Calculated properties

Au14CuGe (Amm2, no. 38), neutral vacancy on the gold sublattice (VAu) (site 3 of 7), 32-atom cell, chemical potentials of the pure elements; MS-B86bl (remark: doubtful: it includes the strain energy of another functional's geometry); E_form: 0.52 eV
CeNiSb2 (P4/nmm, no. 129), neutral vacancy on the cerium sublattice (VCe), 32-atom cell, chemical potentials of the pure elements; AM05 (remark: doubtful: it includes the strain energy of another functional's geometry); E_form: 3.88 eV
VW2B2 (P4/mbm), neutral H interstitial, 30-atom cell, from the pure elements; rev-vdW-DF2 (remark: doubtful: it includes the strain energy of another functional's geometry); E_form: 0.84 eV
Ta5AlSi2 (I4/mcm), neutral Ta vacancy (11-fold site), 32-atom cell, from the pure elements; hybrid DFT (HSE06) (remark: doubtful: it includes the strain energy of another functional's geometry); E_form: 4.38 eV
ordered Cd0.75Zn0.25Se0.75Te0.25 (Pm, no. 6), neutral vacancy on the selenium sublattice (VSe) (site 1 of 3), 32-atom cell, chemical potentials of the pure elements; PET-OMAD-S (machine-learned potential); E_form: 2.72 eV
BaCu2Al3 (P6/mmm, no. 191), neutral vacancy on the copper sublattice (VCu), 36-atom cell, chemical potentials of the pure elements; DFT (PBEsol); E_form: 0.83 eV
GaGeSb (P-3m1), neutral Sb vacancy, 24-atom cell, from the pure elements; SevenNet-l3i5 (machine-learned potential) (remark: doubtful); E_form: 1.72 eV
NbTi3O8 (Cm, no. 8), neutral vacancy on the oxygen sublattice (VO) (site 3 of 8), 36-atom cell, chemical potentials of the pure elements; DFT (r2SCAN); E_form: 5.59 eV
Al2SSe2 (I4_1md, no. 109), neutral vacancy on the sulfur sublattice (VS), 30-atom cell, chemical potentials of the pure elements; hybrid DFT (HSE06) (remark: doubtful: it includes the strain energy of another functional's geometry); E_form: 3.52 eV
W3VS7Se (Pm), neutral S vacancy (site 3 of 7), 24-atom cell, from the pure elements; vdW-DF-cx (remark: doubtful: it includes the strain energy of another functional's geometry); E_form: 3.81 eV
YScIn2N4 (C2/m, no. 12), neutral copper in an interstitial position (Cu_i), 32-atom cell, chemical potentials of the pure elements; r2SCAN+rVV10 (remark: doubtful: it includes the strain energy of another functional's geometry); E_form: 4.82 eV
LuPdAs (P31m, no. 157), neutral hydrogen in an interstitial position (H_i), 27-atom cell, chemical potentials of the pure elements; AM05 (remark: doubtful: it includes the strain energy of another functional's geometry); E_form: 0.65 eV
ScPt2Sn (P6_3/mmc, no. 194), neutral interstitial platinum (Pt_i), 32-atom cell, chemical potentials of the pure elements; MACE-MPA-0 (machine-learned potential); E_form: -0.33 eV
ordered In0.5Ga0.25Al0.25As (I-42m, no. 121), neutral gallium antisite on the aluminum site (GaAl), 40-atom cell, chemical potentials of the pure elements; PET-OMAD-S (machine-learned potential); E_form: 0.26 eV
Sr2CaP4 (Cc, no. 9), neutral interstitial calcium (Ca_i), 28-atom cell, chemical potentials of the pure elements; DFT (r2SCAN); E_form: 1.49 eV
Ba2ThCu2S5 (C2/m), neutral S-on-Cu antisite, 30-atom cell, from the pure elements; DFT (PBEsol); E_form: 1.61 eV